Simulation summary

rhombohedral Ge5SiN8 (R-3m), -3.6% uniaxial strain along [1-100] by DFT (r2SCAN) (remark: doubtful: two programs disagree under PBEsol) -> E(ε) − E(0) 20.27 meV atom⁻¹
tetragonal LaYV2O8 (I-4m2), +1.12% shear strain between [110] and [001] by PET-MAD-S 1.6 (machine-learned potential) -> E(ε) − E(0) 0.214 meV atom⁻¹, shear stress σs 0.434 GPa